crystal	theory	remark	E_GB [J/m^2]
Σ51 (551)[1-10] symmetric tilt grain boundary in rock-salt TaC	RPBE	not checked against measurements	1.765
the Σ5 (001) twist grain boundary in fluorite CoSi2	PBEsol	not checked against measurements; may include another fault beside the boundary; a lower structure may exist	1.176